Calculated properties

Q: What does PBE give for InGa2P2Sb in Imm2?
A: The DOS near EF (about ±0.2 eV) is 0.020 states/eV per atom.

Q: What does PBE give for Si5Ge4Sn in R3m (+1.6% biaxial strain in the (0001) plane, other dimensions held)?
A: The DOS near EF (about ±0.2 eV) is 0.066 states/eV per atom, the energy relative to the unstrained structure is 5.484 meV/atom and the half-trace of the in-plane stress tensor (compression negative) is 2.467 GPa.

Q: What does PBEsol give for D019 MoRh3 in P63/mmc?
A: The DOS near EF (about ±0.2 eV) is 0.841 states/eV per atom.

Q: What does PBE give for a 2D sheet of NbSnS4 (+0.75% uniaxial strain in its plane, at right angles to a shortest lattice vector)?
A: The DOS near EF (about ±0.2 eV) is 0.454 states/eV per atom.

Task: estimate the PBE result for RuIrSi4 in P4/mmm.
Answer: DOS near EF (about ±0.2 eV) 0.595 states/eV per atom

Task: estimate the PBE result for ScTaO2 in Pnnm (-0.5% biaxial strain in the (100) plane).
Answer: DOS near EF (about ±0.2 eV) 0.305 states/eV per atom

Q: What does PBEsol give for MnP-type FeP in Pnma (remark: doubtful)?
A: The DOS near EF (about ±0.2 eV) is 0.266 states/eV per atom.

Task: estimate the rSCAN result for Zr6AlSb in P-6m2 (at 7.5 GPa).
Answer: DOS near EF (about ±0.2 eV) 0.751 states/eV per atom

Task: estimate the PW91 result for B2 TiRu in Pm-3m.
Answer: DOS near EF (about ±0.2 eV) 0.271 states/eV per atom and avg. Fermi velocity vF 6.581 10⁵ m/s

Task: estimate the r2SCAN result for Sc2Ni2N3I3 in P-6m2.
Answer: DOS near EF (about ±0.2 eV) 0.285 states/eV per atom, spin polarization around the Fermi energy -0.28 % and largest single-site spin moment (m_max) 1.467 Bohr magnetons

Q: What does r2SCAN+rVV10 give for AgCu5Sn2 in Pm (+2.4% uniaxial strain along [001])?
A: The DOS near EF (about ±0.2 eV) is 0.235 states/eV per atom.

When FeNi3 (phase not stated) is measured, the ordered moment is 2.91 μB (for Fe).
Q: What does WC give for FeNi3 in I4/mmm?
A: The DOS near EF (about ±0.2 eV) is 1.020 states/eV per atom, the avg. Fermi velocity vF is 2.352 10⁵ m/s, the spin polarization around the Fermi energy is -67.93 % and the largest single-site spin moment (m_max) is 2.832 Bohr magnetons.

Q: What does vdW-DF-C09 give for Ir7Pt in Cmmm?
A: The DOS near EF (about ±0.2 eV) is 0.992 states/eV per atom.

Task: estimate the LDA result for ZrF (zirconium monofluoride) in Fm-3m (at 10 GPa).
Answer: DOS near EF (about ±0.2 eV) 0.789 states/eV per atom and avg. Fermi velocity vF 5.709 10⁵ m/s

Q: What does r2SCAN give for VWCN in R3m (+2% uniaxial strain along [0001], other dimensions held)?
A: The DOS near EF (about ±0.2 eV) is 0.415 states/eV per atom, the avg. Fermi velocity vF is 4.693 10⁵ m/s, the energy relative to the unstrained structure is 5.031 meV/atom and the uniaxial stress σ (positive in tension) is 8.286 GPa.

Q: What does PBEsol give for AgGa in Pm-3m?
A: The DOS near EF (about ±0.2 eV) is 0.362 states/eV per atom, the elastic stiffness coefficient c11 is 75.87 GPa, the elastic stiffness coefficient c12 is 87.27 GPa and the elastic stiffness coefficient c44 is 4.60 GPa.

Q: What does PBE give for InYSb2N4 in Pmm2?
A: The DOS near EF (about ±0.2 eV) is 0.160 states/eV per atom.

Q: What does PBEsol give for Ag3Zn3Ga2 in P-6m2?
A: The DOS near EF (about ±0.2 eV) is 0.232 states/eV per atom.

Q: What does revPBE give for ZrSi3C2Ge2 in P3m1?
A: The DOS near EF (about ±0.2 eV) is 0.292 states/eV per atom.

Task: estimate the r2SCAN result for La2RuAlO6 in R-3 (-1.5% uniaxial strain along [0001], other dimensions held).
Answer: DOS near EF (about ±0.2 eV) 0.417 states/eV per atom, spin polarization around the Fermi energy -99.88 % and largest single-site spin moment (m_max) 0.737 Bohr magnetons

Q: What does PBEsol give for MnFeNi6 in P4/mmm?
A: The DOS near EF (about ±0.2 eV) is 0.756 states/eV per atom, the spin polarization around the Fermi energy is -36.18 % and the largest single-site spin moment (m_max) is 3.280 Bohr magnetons.

Task: estimate the PBE result for Ag2In in Cm (-2.4% biaxial strain in the (001) plane).
Answer: DOS near EF (about ±0.2 eV) 0.283 states/eV per atom, energy relative to the unstrained structure 7.232 meV/atom and half-trace of the in-plane stress tensor (compression negative) -2.476 GPa

Q: What does rSCAN give for In2Te3 (diindium tritelluride) in R-3m?
A: The DOS near EF (about ±0.2 eV) is 0.230 states/eV per atom.

Q: What does PBEsol give for Ag2CuIn in P3m1 (remark: doubtful: the k-mesh, or the interpolation on it, may be too coarse)?
A: The DOS near EF (about ±0.2 eV) is 0.305 states/eV per atom.

Task: estimate the PBEsol result for ordered W0.8Mo0.2 in R-3m (+2% biaxial strain in the (0001) plane).
Answer: DOS near EF (about ±0.2 eV) 0.468 states/eV per atom, energy relative to the unstrained structure 20.07 meV/atom and half-trace of the in-plane stress tensor (compression negative) 10.10 GPa

In experiments on CoFe (Pm-3m), the ordered moment is 2.9 μB (for Fe).
Q: What does LAK give for CoFe in R-3m?
A: The DOS near EF (about ±0.2 eV) is 0.718 states/eV per atom, the avg. Fermi velocity vF is 3.784 10⁵ m/s, the spin polarization around the Fermi energy is -67.72 % and the largest single-site spin moment (m_max) is 2.848 Bohr magnetons.

Task: estimate the PBEsol result for TaSn in P-3m1 (remark: doubtful).
Answer: DOS near EF (about ±0.2 eV) 0.671 states/eV per atom

Task: estimate the PBE result for ordered Hf0.2Zr0.8N in R-3m.
Answer: DOS near EF (about ±0.2 eV) 0.354 states/eV per atom

Q: What does LDA give for Se (selenium) in C2/m (at 3 GPa) (remark: doubtful)?
A: The DOS near EF (about ±0.2 eV) is 0.261 states/eV per atom.

Q: What does PBE+U give for TiCrO3 in R32 (+3% biaxial strain in the (0001) plane) (remark: doubtful)?
A: The DOS near EF (about ±0.2 eV) is 0.546 states/eV per atom and the spin polarization around the Fermi energy is 20.19 %.

Q: What does r2SCAN give for Ge3C in C2/m?
A: The DOS near EF (about ±0.2 eV) is 0.046 states/eV per atom.

Q: What does AM05 give for ZrCuSi2 in P4/nmm (-3% biaxial strain in the (001) plane, other dimensions held)?
A: The DOS near EF (about ±0.2 eV) is 0.391 states/eV per atom, the energy relative to the unstrained structure is 31.73 meV/atom and the half-trace of the in-plane stress tensor (compression negative) is -12.20 GPa.